DFT-HSE06 gives Ge2Si (P21) a smallest separation between two non-hydrogen atoms of 2.372 Å. DFT-HSE06 predicts that ordered Ge0.4Si0.6 (C2/c) has a smallest separation between two non-hydrogen atoms of 2.350 Å. DFT-HSE06 predicts that Sn2Si5 (C2/m) has a smallest separation between two non-hydrogen atoms of 2.333 Å. DFT-r2SCAN predicts that Sn3Ge2Si (Cm) has a smallest separation between two non-hydrogen atoms of 2.407 Å.